SnSSe [P2/m], sheet, 1 layer
functional: PBE+D3(BJ)
electron affinity: 5.3 eV

Ti$_{2}$Sn$_{2}$MoSe$_{10}$ [C2, no. 5]
functional: PET-MAD-S 1.6 (machine-learned potential)
remark: doubtful: it includes the strain energy of another functional's geometry
formation energy per atom: -0.7 eV atom⁻¹

ordered HfGe$_{0.5}$Si$_{0.5}$O$_{4}$ [C2, no. 5], point defect In$_{\mathrm{Hf}}$ (site 2 of 2), 1/4 substitution
functional: SevenNet-0+D3(BJ) (machine-learned potential)
substitutional energy: 8.1 eV

ordered Ta$_{0.5}$Nb$_{0.5}$Ru(110) surface [P4/mmm, no. 123], 6.5 Å thick film
functional: MACE-MPA-0 (machine-learned potential)
surface energy γ: 2.2 J/m²

In2NP [P3m1], (11-20) surface, 5.7 Å film
functional: PBE+D3(BJ)
ionization potential: 5.2 eV

Zn3SeTe2 [F222]
functional: DFT (PBE)
a-axis length: 6.040 Å
b: 6.045 Å
c lattice constant: 18.06 Å
theoretical density: 5.341 g/cc
average nearest-neighbor distance: 2.594 Å
Se–neighbour distance averaged over the 4 closest atoms: 2.534 Å

A15 V$_{3}$Ge
functional: DFT (PBEsol)
remark: doubtful
density of states within about 0.4 eV of the Fermi energy: 1.144 states/eV per atom

zinc oxide, (100)-oriented slab, thickness ~11 Å, Mg replacing the outermost Zn atoms
functional: DFT (PBEsol)
computed smallest valence-to-conduction band gap at the same k-point: 1.362 eV

ScBi$_{3}$Sb$_{4}$Se$_{4}$Te$_{8}$, 2D sheet
functional: HSE06 hybrid DFT
computed band-gap energy: 1.2 eV

Hf4SSe6Te [Pm], P substituting for Se (site 4 of 6), 1 in 12
functional: PBE+D3(BJ)
substitutional energy: 1.7 eV

TlGaTeS [R3m]
functional: r2SCAN+SOC
N(E$_{F}$): 0.145 states/eV per atom

Li$_{2}$MgBi [P4/mmm, no. 123]
functional: DFT (PBEsol)
bulk modulus: 34 GPa

ordered Ge$_{0.5}$Si$_{0.5}$O$_{2}$ [P2$_{1}$, no. 4]
functional: DFT-LDA
computed widest band gap in the vicinity of the Fermi level: 3.841 eV
computed HOMO-LUMO gap: 3.841 eV

Nb6B3C [Amm2]
functional: PET-OMAD-S (machine-learned potential)
isotropic aggregate V$_{S}$: 4.317 km s⁻¹
Θ$_{D}$ (elastic): 618.3 K

HfZrTiSiO$_{8}$ [Imm2, no. 44]
functional: LAK
computed band-gap energy: 2.9 eV

ordered Hf$_{0.5}$Zr$_{0.5}$Se$_{0.75}$S$_{1.25}$, 2D sheet
functional: DFT (PBE)
ionization potential: 6.0 eV

ordered AlP$_{0.25}$As$_{0.75}$(010) surface [Cm, no. 8], 6.0 Å thick film
functional: DFT-LDA
remark: doubtful: it includes the strain energy of another functional's geometry
surface energy γ: 0.9 J/m²

alpha-LiSiNO, neutral point defect Va$_{\mathrm{N}}$, 32 atoms per supercell
functional: PBE0@PBE
remark: doubtful
computed widest band gap in the vicinity of the Fermi level: 2.344 eV

Hf$_{2}$NbC$_{3}$ [Immm, no. 71]
functional: PET-OMat-S (machine-learned potential)
isotropic aggregate V$_{S}$: 4.000 km s⁻¹
Θ$_{D}$ (elastic): 573.0 K

ordered AlP$_{0.8}$As$_{0.2}$(11$\bar{2}$0) surface [R3m, no. 160], 7.8 Å thick film
functional: DFT-LDA
ionization potential: 5.8 eV

orthorhombic MgSiN2 [Pna21], (010) surface, 9.7 Å film
functional: r2SCAN meta-GGA
electron affinity: 2.2 eV

Cd4SnSiO8 [F-43m]
functional: DFT (PBE)
remark: doubtful
computed widest band gap in the vicinity of the Fermi level: 0.429 eV

Ga$_{6}$P$_{5}$As(100) surface [C2, no. 5], 11.8 Å thick film
functional: DFT (PBE)
surface energy γ: 0.7 J/m²

c-boron arsenide, point defect P$_{\mathrm{As}}$, 1/27 substitution
functional: DFT (PBEsol)
computed widest band gap in the vicinity of the Fermi level: 1.076 eV
computed HOMO-LUMO gap: 1.076 eV
experiment: undoped BAs (zincblende, F-43m): band gap = 1.82 eV